Task: estimate the DFT (r2SCAN) result for a (010)-oriented surface of Hf₅TaC₆ (space group No. 12) (d_slab = 4.9 Å).
Answer: mean nearest-neighbor separation 2.227 Å, slab thickness d between the centres of the outermost atoms 3.096 Å and min. internuclear distance 2.213 Å

Q: What does DFT-PBEsol give for a (010)-oriented surface of FePd₆Au₅ (space group No. 65) (d_slab = 17.9 Å)?
A: The mean nearest-neighbor separation is 2.718 Å, the slab thickness d between the centres of the outermost atoms is 15.98 Å and the min. internuclear distance is 2.623 Å.

Task: estimate the hybrid DFT (HSE06) result for the (110) surface of K2YO6I (space group Fm-3m) (5.8 Å film).
Answer: mean nearest-neighbor separation 2.032 Å, slab thickness d between the centres of the outermost atoms 5.570 Å and min. internuclear distance 1.792 Å

Task: estimate the hybrid DFT (HSE06) result for the (100) surface of Mg2SnSiAs4 (space group I-4) (15.0 Å film).
Answer: mean nearest-neighbor separation 2.464 Å, slab thickness d between the centres of the outermost atoms 14.98 Å and min. internuclear distance 2.338 Å

Q: What does DFT (r2SCAN) give for a (100)-oriented surface of Zn₂CdO₃ (space group No. 36) (d_slab = 10.1 Å)?
A: The mean nearest-neighbor separation is 1.964 Å, the slab thickness d between the centres of the outermost atoms is 8.753 Å and the min. internuclear distance is 1.864 Å.

Q: What does DFT-PBEsol give for a (001)-oriented surface of Nb₆Mn₅Ru (space group No. 71) (d_slab = 19.4 Å)?
A: The mean nearest-neighbor separation is 2.575 Å, the slab thickness d between the centres of the outermost atoms is 17.36 Å and the min. internuclear distance is 2.426 Å.

Q: What does hybrid DFT (HSE06) give for the (110) surface of Cs2TiF6 (space group Fm-3m) (9.5 Å film)?
A: The mean nearest-neighbor separation is 2.150 Å, the slab thickness d between the centres of the outermost atoms is 8.885 Å and the min. internuclear distance is 1.840 Å.

Task: estimate the DFT (r2SCAN) result for the (11-20) surface of Ti3AsSe3 (space group P63/m) (9.8 Å film).
Answer: mean nearest-neighbor separation 2.485 Å, slab thickness d between the centres of the outermost atoms 8.934 Å and min. internuclear distance 2.405 Å

Q: What does r²SCAN+D3(BJ) give for a freestanding sheet of TaSe₂ (space group No. 187) (layer count 3)?
A: The mean nearest-neighbor separation is 2.592 Å, the z_max − z_min of the atomic positions is 16.15 Å and the average layer-to-layer distance is 6.413 Å.

Q: What does DFT (r2SCAN) give for a (100)-oriented surface of LaAu₂ZnGa (space group No. 119) (d_slab = 6.5 Å)?
A: The mean nearest-neighbor separation is 2.687 Å, the slab thickness d between the centres of the outermost atoms is 4.780 Å and the min. internuclear distance is 2.509 Å.

Task: estimate the DFT (r2SCAN) result for the (001) surface of ZrPtGa2 (space group Pnma) (9.8 Å film).
Answer: mean nearest-neighbor separation 2.603 Å, slab thickness d between the centres of the outermost atoms 8.645 Å and min. internuclear distance 2.510 Å

Task: estimate the DFT-PBEsol result for a (100)-oriented surface of ordered Sn₀.₅Ge₃.₅C (space group No. 119) (d_slab = 7.4 Å).
Answer: mean nearest-neighbor separation 2.222 Å, slab thickness d between the centres of the outermost atoms 7.170 Å and min. internuclear distance 1.926 Å

Task: estimate the DFT (r2SCAN) result for a (110)-oriented surface of Ir₃Co₄Pt (space group No. 99) (d_slab = 9.3 Å).
Answer: mean nearest-neighbor separation 2.499 Å, slab thickness d between the centres of the outermost atoms 7.960 Å and min. internuclear distance 2.370 Å

Q: What does DFT-PBEsol give for a (110)-oriented surface of CsCl-type GdAl (d_slab = 5.1 Å)?
A: The mean nearest-neighbor separation is 3.088 Å, the slab thickness d between the centres of the outermost atoms is 3.114 Å and the min. internuclear distance is 3.088 Å.

Task: estimate the hybrid DFT (HSE06) result for a (001)-oriented surface of Rb₂CdF₄ (space group No. 139) (d_slab = 6.9 Å).
Answer: mean nearest-neighbor separation 2.438 Å, slab thickness d between the centres of the outermost atoms 4.393 Å and min. internuclear distance 2.197 Å

Task: estimate the DFT (r2SCAN) result for a (100)-oriented surface of BaMg₃Ga₂ (space group No. 12) (d_slab = 7.7 Å).
Answer: mean nearest-neighbor separation 2.829 Å, slab thickness d between the centres of the outermost atoms 5.347 Å and min. internuclear distance 2.473 Å

Q: What does DFT (r2SCAN) give for the (100) surface of FeGe2 (space group I4/mcm) (5.8 Å film)?
A: The mean nearest-neighbor separation is 2.464 Å, the slab thickness d between the centres of the outermost atoms is 4.329 Å and the min. internuclear distance is 2.429 Å.

Q: What does DFT-PBEsol give for a (100)-oriented surface of MgSeO₄ (space group No. 82) (d_slab = 13.5 Å)?
A: The mean nearest-neighbor separation is 1.697 Å, the slab thickness d between the centres of the outermost atoms is 12.74 Å and the min. internuclear distance is 1.601 Å.

Q: What does hybrid DFT (HSE06) give for a (100)-oriented surface of NaMg₂InSe₄ (space group No. 121) (d_slab = 12.5 Å)?
A: The mean nearest-neighbor separation is 2.563 Å, the slab thickness d between the centres of the outermost atoms is 12.45 Å and the min. internuclear distance is 2.441 Å.

Task: estimate the DFT (r2SCAN) result for a (11-20)-oriented surface of NbW₂AlN₄ (space group No. 156) (d_slab = 7.5 Å).
Answer: mean nearest-neighbor separation 1.939 Å, slab thickness d between the centres of the outermost atoms 6.964 Å and min. internuclear distance 1.809 Å

Q: What does DFT (r2SCAN) give for a (110)-oriented surface of ordered Ta₀.₅Nb₀.₅W (space group No. 123) (d_slab = 11.3 Å)?
A: The mean nearest-neighbor separation is 2.751 Å, the slab thickness d between the centres of the outermost atoms is 9.123 Å and the min. internuclear distance is 2.729 Å.

Q: What does DFT-PBEsol give for a (100)-oriented surface of Fe₂RhAu (space group No. 139) (d_slab = 5.7 Å)?
A: The mean nearest-neighbor separation is 2.603 Å, the slab thickness d between the centres of the outermost atoms is 3.868 Å and the min. internuclear distance is 2.567 Å.

Task: estimate the DFT (r2SCAN) result for a (001)-oriented surface of TaRh₂ (space group No. 141) (d_slab = 17.9 Å).
Answer: mean nearest-neighbor separation 2.681 Å, slab thickness d between the centres of the outermost atoms 15.93 Å and min. internuclear distance 2.646 Å

Q: What does DFT (r2SCAN) give for a (10-10)-oriented surface of Zr₃MnAl₃Si₂ (space group No. 189) (d_slab = 5.7 Å)?
A: The mean nearest-neighbor separation is 2.547 Å, the slab thickness d between the centres of the outermost atoms is 4.327 Å and the min. internuclear distance is 2.495 Å.